First-principles data

| Formula | Case | Theory | Remark | B 1s XPS peak shift in binding energy, referenced to B with 3 bonded Cl neighbours in BCl$_3$ vapour [eV] |
|---|---|---|---|---|
| F- and NH-terminated amorphous Si$_3$N$_4$ (4.3 and 4.3 per nm², respectively) | B atom (bonded to 3 Cl, and to N of the surface) of intact adsorbed BCl3, surface concentration Γ = 0.86 nm⁻² | PBEsol ΔSCF on r2SCAN+rVV10 geometries | not checked against measurements; one small patch, and a learned potential made the glass; the surface is metastable, as it has a lower form | -2.77 |